Simulation summary

Within r2SCAN+rVV10, the reaction H* + H* → H2(g) (recombinative desorption) at neighbouring atoms of two dimers in one row (Ge-H and Ge-H) on otherwise clean Ge(001)-2×1 with in-plane strain ε∥ = −3.0% (2.41 nm² surface cell) (remark: this method missed its lab check on barriers; a state with two lone dangling bonds may have a lower, spin-polarized form) is found to have an E_act of 1.82 eV and a reverse barrier from the adsorbed products of 0.78 eV.

the step in which adsorbed CH3NC(CH3)NCH and adsorbed O react to give adsorbed CH3NC(CH3)NC and adsorbed OH on Rh(111) was studied in harmonic transition-state theory on rev-vdW-DF2 (remark: this method missed its lab check on barriers), where its log10(kf/s⁻¹) at 200 °C, per site at unit coverages equals -1.0, its log10(kf/s⁻¹) at 300 °C, per site at unit coverages equals 1.6, its log10(kf/s⁻¹) at 400 °C, per site at unit coverages equals 3.4 and its lg(k_rev/s⁻¹) at 300 °C, site-normalised, unit coverages equals 1.3.

A Ga atom (with a share of the trapped electrons; neighbours O at 1.90, 1.92 and 1.95 Å; nearest metal Zn at 2.55 Å; 1.58 Å from the defect) at an O vacancy (charge 0; the missing O was bonded to 1 Ga and 2 Zn; nearest metals Ga at 1.6 Å, Zn at 1.7 Å, Zn at 2.1 Å, Zn at 2.9 Å and Ga at 3.0 Å) in amorphous InGaZnO4 of low density (5.24 g/cm³) was studied in r2SCAN meta-GGA (remark: such values missed their lab check; a learned potential made the glass; includes a lasting rearrangement of the glass; the sign means little, as η is near 1), where its ⁷¹Ga quadrupole coupling constant (C_Q) equals -14.6 MHz and its asymmetry parameter η of the electric field gradient tensor equals 0.97.

An iron-on-silicon substitution (FeSi) in beta-Si3N4 (spin-polarized, total moment 4 μB at charge state 0 and 5 μB at charge state -1) was studied in HISS (remark: the spin is unsure; may be a broken-symmetry spin state; from an extrapolated curve; such barriers missed their lab check, and real ones can be far lower), where its classical h⁺ capture barrier (CCD curve crossing, q_initial = -1) equals 0.04 eV.

Within GGA-PBEsol, C-doped tetragonal ZrO2 (P42/nmc) with 6.25% of the cation sites substituted (relaxed lattice parameters and positions (zero stress), one Zr30C2O64 SQS, no configurational averaging) (remark: not checked against measurements; the tetragonal cell is distorted, and is tetragonal only on average) is found to have a shortest lattice parameter of the pseudocubic cell of 5.091 Å, an intermediate edge length of the pseudocubic cell of 5.095 Å and a longest pseudocubic lattice constant of 5.180 Å.

Within transition-state theory on r2SCAN+rVV10, the reaction APTES → SiC9H23NO3(H)* (in which the surface's O-H bond parts, with what it took from the surface in brackets; APTES = (3-aminopropyl)triethoxysilane) on a-SiO2 with an OH site density of 4.1 sites/nm² (1.45 nm² surface unit cell, gas-phase pressure of 10 Pa) (remark: this method missed its lab check on sticking probabilities; no saddle was found; one patch of a glass that a learned potential made; the slab has a lower form) is found to have a log₁₀ of the forward reaction rate per surface site (s⁻¹) at 250 °C, back reaction ignored of 4.2.

Within rev-vdW-DF2//r2SCAN+rVV10, the reaction [C6H17N2Si]* + CoCp(CO)2 → [C6H17N2Si]Co(C5H5)(CO)* + CO (CoCp(CO)2 = dicarbonyl(cyclopentadienyl)cobalt) at a full inhibitor layer of bis(dimethylamino)dimethylsilane (bound by SiMe2(NMe2)2 → SiC6H17N2* + ½ H2; 1.9 per nm²) on Ru (0001), bare (1.57 nm² supercell) (remark: not checked against measurements; its electronic state is in doubt) is found to have a saddle-point energy relative to the isolated reactants of 1.48 eV and an activation barrier from the adsorbed state of 1.93 eV.

Within G0W0@r2SCAN + r2SCAN relaxation energies, a silicon-on-aluminum substitution (SiAl) in α-AlF3 (R-3c) (remark: the host's gap may be too narrow; not converged with the cell's size; not checked against measurements) is found to have an ε(+1/-1) − Ev of 10.91 eV.

Within DD-RSH-CAM, a copper-on-silicon substitution (CuSi) in sinoite (Si2ON2) (remark: this method missed its lab check) is found to have a maximum stable charge state, q_max of 1 e.

the dipolar dissociation (DD) channel e⁻ + MoHCl4 → H⁻ + [MoCl4]⁺ + e⁻ (gas phase) was studied in ωB97M-V//ωB97X-D3(BJ) (remark: not checked against measurements), where its thermochemical threshold Eth(0 K) equals 9.45 eV.

A carbon-on-gallium substitution (CGa) in β-Ga2O3 (Ga(tet) site, q = +1, relaxed off-site C, N_defect = 1e20 cm^-3, no scattering by free carriers, isotropic average) was studied in PBEsol (partly with r2SCAN force constants) + T-matrix and Boltzmann transport (remark: the same calculation in r2SCAN missed its lab check on dopants that give free carriers; the defect's scattering is probably a little low), where its phonon thermal conductivity kph at 300 K for a Casimir length of 20 nm equals 4.90 W/(m K), its phonon thermal conductivity kph at 300 K for a Casimir length of 100 nm equals 7.61 W/(m K) and its phonon thermal conductivity kph at 300 K for a Casimir length of 1000 nm equals 11.4 W/(m K).

An In atom (bonded to 6 O; 2.89 Å from the defect) at interstitial H (charge -1; as a hydroxyl; nearest metals In at 2.8 Å, In at 2.8 Å, In at 2.9 Å, In at 3.0 Å and In at 3.1 Å) in amorphous multicomponent oxide with In, Ga and Zn cations in a mole ratio of 2:1:1 was studied in HSE06 on r2SCAN geometries (remark: such values missed their lab check, which had only other elements; a learned potential made the glass; it may ionize in a larger cell; metals trap two of the electrons, and in HSE06 such forms are almost never as stable as charge +1; includes a lasting rearrangement of the glass), where its indium-115 quadrupolar coupling C_Q equals 95 MHz.